Within SOGGA11, ordered Fe$_4$NiIn$_{1.5}$Ga$_{0.5}$ [No. 6] (remark: doubtful: it includes the strain energy of another functional's geometry) is found to have a ΔH$_{mix}$ relative to Fe$_4$NiGa$_2$ (R-3m) and Fe$_4$NiIn$_2$ (R-3m) of 9.323 meV atom⁻¹.